Calculated properties

At the r2SCAN level, orthorhombic In<sub>2</sub>MgNi (Cmcm) shows a density ρ of 6.78 g/cm^3, a decomposition energy (negative if stable) of 16 meV/atom, a cohesive energy of the solid of 2.97 eV/atom and a D(E<sub>F</sub>) of 0.34 per eV per atom. In experiments on TlYTe2 (monoclinic), the density is 6.7 g/cm³ (X-ray density). At the r2SCAN+rVV10 level, TlYTe2 (R3m) shows a density ρ of 6.61 g/cm^3, a decomposition energy (negative if stable) of 21 meV/atom and a cohesive energy of the solid of 4.15 eV/atom. According to PBEsol, orthorhombic HfOTi<sub>2</sub> (Cmmm) has a density ρ of 8.51 g/cm^3 and a D(E<sub>F</sub>) of 0.50 per eV per atom. According to r2SCAN, orthorhombic Ca<sub>2</sub>O<sub>4</sub>Ti (Pnma) has a density ρ of 3.08 g/cm^3, a decomposition energy (negative if stable) of -4 meV/atom and a cohesive energy of the solid of 6.27 eV/atom. According to r2SCAN+rVV10, NaAlSe2 (I4/mcm) has a density ρ of 3.82 g/cm^3, a decomposition energy (negative if stable) of 11 meV/atom and a cohesive energy of the solid of 3.77 eV/atom. Experiment gives Na3NbO4 (cubic) a density of 3.83 g/cm³. According to r2SCAN, cubic Na<sub>3</sub>NbO<sub>4</sub> (I-43m) has a density ρ of 3.55 g/cm^3, a decomposition energy (negative if stable) of 170 meV/atom and a cohesive energy of the solid of 4.90 eV/atom. According to PBEsol, hexagonal C<sub>6</sub>Ca<sub>2</sub>PdSi (P-6m2) has a density ρ of 3.56 g/cm^3 and a D(E<sub>F</sub>) of 0.39 per eV per atom. At the r2SCAN+rVV10 level, trigonal CaHf<sub>2</sub>N<sub>3</sub> (P-3m1) shows a density ρ of 9.82 g/cm^3, a decomposition energy (negative if stable) of -10 meV/atom, a cohesive energy of the solid of 6.94 eV/atom and a D(E<sub>F</sub>) of 0.17 per eV per atom. According to r2SCAN, tetragonal Cs<sub>2</sub>F<sub>4</sub>Hg (I4/mmm) has a density ρ of 5.75 g/cm^3, a decomposition energy (negative if stable) of -8 meV/atom and a cohesive energy of the solid of 3.17 eV/atom. At the r2SCAN level, Mg2RhH6 (I4/m) shows a density ρ of 3.65 g/cm^3, a cohesive energy of the solid of 2.81 eV/atom and a D(E<sub>F</sub>) of 0.184 per eV per atom. According to r2SCAN+rVV10, CaAs2O6 (P-31m) has a density ρ of 4.64 g/cm^3, a decomposition energy (negative if stable) of -96 meV/atom and a cohesive energy of the solid of 4.82 eV/atom. At the r2SCAN+rVV10 level, monoclinic AgAuHgS<sub>2</sub> (C2/c) shows a density ρ of 8.59 g/cm^3 and a cohesive energy of the solid of 2.90 eV/atom. According to r2SCAN+rVV10, orthorhombic BiLaO<sub>2</sub>Te (Cmcm) has a density ρ of 8.02 g/cm^3, a decomposition energy (negative if stable) of 20 meV/atom and a cohesive energy of the solid of 5.17 eV/atom. According to r2SCAN, orthorhombic O<sub>5</sub>Po<sub>2</sub>Rb<sub>2</sub> (Pba2) has a density ρ of 6.44 g/cm^3 and a cohesive energy of the solid of 3.58 eV/atom. According to r2SCAN, orthorhombic B<sub>3</sub>CoV (Cmcm) has a density ρ of 5.65 g/cm^3, a decomposition energy (negative if stable) of 341 meV/atom, a cohesive energy of the solid of 5.83 eV/atom and a D(E<sub>F</sub>) of 0.42 per eV per atom. In the lab, P2Zr (Pnma) shows a density of 5.098 g/cm³ (X-ray). At the r2SCAN level, orthorhombic P<sub>2</sub>Zr (Pnma) shows a density ρ of 5.03 g/cm^3, a cohesive energy of the solid of 5.24 eV/atom and a D(E<sub>F</sub>) of 0.13 per eV per atom.